Calculations on CuW [No. 123] ((001) in-plane biaxial strain of -2%) with PBE (remark: doubtful) yield a strain energy E_s of 10.44 meV per atom and a mean in-plane stress σ_∥ (positive = tensile) of -5.912 GPa.

Calculations on InSc3N4 [No. 12] ((001)-plane biaxial strain: -1.5%, cell clamped out of plane) with PBE (remark: doubtful) yield a strain energy E_s of 8.337 meV per atom.

Calculations on wurtzite BeTe ((0001)-plane biaxial strain: -2.25%, cell clamped out of plane) with PET-OMat-S (machine-learned potential) yield a strain energy E_s of 11.00 meV per atom and a mean in-plane stress σ_∥ (positive = tensile) of -3.627 GPa.

Calculations on In4Ag6AuNi [No. 8] ((010) in-plane biaxial strain of -1%) with PET-OMAD-S (machine-learned potential) yield a strain energy E_s of 1.447 meV per atom and a mean in-plane stress σ_∥ (positive = tensile) of -1.335 GPa.

Calculations on Al2GaInO6 [No. 8] (under uniaxial strain of +1% in the [001] direction) with PET-OMat-S (machine-learned potential) (remark: doubtful: it relaxed to a cell whose proportions differ from the given one's by over 8%) yield a strain energy E_s of 0.498 meV per atom and a σ_uniaxial (tensile > 0) of 1.379 GPa.

With PBEsol, we obtain for GeSc2Se2Te2 [No. 44] (under uniaxial strain of +1% in the [010] direction) a strain energy E_s of 0.992 meV per atom and a σ_uniaxial (tensile > 0) of 1.417 GPa.

With PET-OMat-S+D3(BJ) (machine-learned potential), we obtain for MoWSe4 [No. 187] ((0001)-plane biaxial strain: +1.5%, cell clamped out of plane) a strain energy E_s of 6.167 meV per atom and a mean in-plane stress σ_∥ (positive = tensile) of 3.211 GPa.

With PET-OMat-S (machine-learned potential), we obtain for β-CuCl ((0001) in-plane biaxial strain of -1%) a strain energy E_s of 0.720 meV per atom and a mean in-plane stress σ_∥ (positive = tensile) of -0.591 GPa.

With PET-OMAD-S (machine-learned potential), we obtain for Sn4S5Se3 [No. 160] (under uniaxial strain of -2.25% in the [1-100] direction) a strain energy E_s of 2.595 meV per atom and a σ_uniaxial (tensile > 0) of -1.552 GPa.

Calculations on W5GeSi2 [No. 46] ((100) in-plane biaxial strain of +2.4%) with PBEsol yield a strain energy E_s of 26.29 meV per atom and a mean in-plane stress σ_∥ (positive = tensile) of 11.87 GPa.

Calculations on SiGe [No. 8] ((001)-plane biaxial strain: +3.6%, cell clamped out of plane) with PBEsol (remark: doubtful) yield a strain energy E_s of 31.63 meV per atom.

Calculations on SnZrO4 [No. 65] ((010) in-plane biaxial strain of -2%) with rigid-ion Morse (force field) yield a strain energy E_s of 19.75 meV per atom and a mean in-plane stress σ_∥ (positive = tensile) of -13.37 GPa.

Calculations on GaInNAs [No. 160] ((11-20) in-plane biaxial strain of -1%) with PBEsol (remark: doubtful) yield a strain energy E_s of 1.177 meV per atom.

With MACE-MPA-0 (machine-learned potential), we obtain for β-Ga2O3 [No. 12] ((010) in-plane biaxial strain of -0.75%) a strain energy E_s of 1.177 meV per atom and a mean in-plane stress σ_∥ (positive = tensile) of -2.325 GPa.

Calculations on Ti2ZrPb3O9 [No. 25] ((100) in-plane biaxial strain of +2%) with r2SCAN yield a strain energy E_s of 4.985 meV per atom and a mean in-plane stress σ_∥ (positive = tensile) of 3.038 GPa.

With PET-OMat-S (machine-learned potential), we obtain for CdCoSb2S2 [No. 6] ((001) in-plane biaxial strain of -3%) a strain energy E_s of 15.81 meV per atom and a mean in-plane stress σ_∥ (positive = tensile) of -3.977 GPa.

Calculations on Zr2TiHfO8 [No. 111] (under uniaxial strain of -1.5% in the [001] direction) with PET-MAD-S 1.6 (machine-learned potential) yield a strain energy E_s of 2.309 meV per atom and a σ_uniaxial (tensile > 0) of -4.647 GPa.

Calculations on BiNaS2 [No. 166] ((0001) in-plane biaxial strain of +1.5%) with PBEsol yield a strain energy E_s of 2.853 meV per atom and a mean in-plane stress σ_∥ (positive = tensile) of 1.377 GPa.

Calculations on Zn3Cd3Mg2O8 [No. 156] (under uniaxial strain of +2.4% in the [0001] direction) with MACE-MPA-0 (machine-learned potential) yield a strain energy E_s of 2.895 meV per atom and a σ_uniaxial (tensile > 0) of 2.874 GPa.

With GFN1-xTB (tight binding), we obtain for Sn3GeSi3 [No. 8] (applied [001]–[010] shear of +2.25%) a strain energy E_s of 1.143 meV per atom and a shear stress τ of 0.611 GPa.

Calculations on AlN [P63/mmc] (+1.5% uniaxial strain along [11-20]) with PET-MAD-S 1.6 (machine-learned potential) yield a strain energy E_s of 3.113 meV per atom and a σ_uniaxial (tensile > 0) of 7.731 GPa.

With SevenNet-l3i5 (machine-learned potential), we obtain for PbAl2ZrO6 [Imm2] (-3% biaxial strain in the (010) plane) a strain energy E_s of 17.28 meV per atom and a mean in-plane stress σ_∥ (positive = tensile) of -8.627 GPa.

Calculations on TiZrO4 [No. 119] ((001) in-plane biaxial strain of -2%) with PBE yield a strain energy E_s of 7.728 meV per atom and a mean in-plane stress σ_∥ (positive = tensile) of -4.738 GPa.

Calculations on MoW2Si6 [No. 21] ((100) in-plane biaxial strain of -2.4%) with PET-OMat-S (machine-learned potential) yield a strain energy E_s of 23.27 meV per atom and a mean in-plane stress σ_∥ (positive = tensile) of -12.10 GPa.